Simulation summary

tetragonal intermetallic TiNbMo2Al12 (space group No. 139), neutral point defect v_Al (next to 8 Al and 4 Mo), pure-element reservoirs, 32-atom supercell; PET-MAD-S 1.6 (machine-learned potential); defect formation energy: 1.03 eV
trigonal zirconium titanium nitride (ZrTi2N3) (space group No. 164), point defect P_N (site 4 of 4), 1-in-24 replacement; r2SCAN+D3(BJ); density of states within about 0.4 eV of the Fermi level: 0.386 states/eV per atom
Hf4NiGe (space group I422), (100) surface, 6.5 Å film; HSE06 (remark: doubtful: it includes the strain energy of another functional's geometry); surface energy: 2.22 J/m2
Pt2Cu5Ge (space group Pbam), (100) surface, 5.2 Å film; GGA-PBEsol; surface energy: 1.73 J/m2